First-principles data

Within LDA, tetragonal Co4Pt5Cd intermetallic (space group P4/mmm, #123) (at the lattice parameters of Co4Pt5Zn) is found to have a magnetic moment of 0.8 Bohr magnetons per atom.
MnNF (space group Pmn21) (at 2 GPa) was studied in r²SCAN, where its magnetic moment equals 0.0 Bohr magnetons per atom.
Within HSE06, tetragonal AgMnBi intermetallic (space group P4/nmm, #129) is found to have a magnetic moment of 0.0 Bohr magnetons per atom.
RhCo2Pt2 (space group C2/m) was studied in GGA-PBEsol, where its magnetic moment equals 1.0 Bohr magnetons per atom.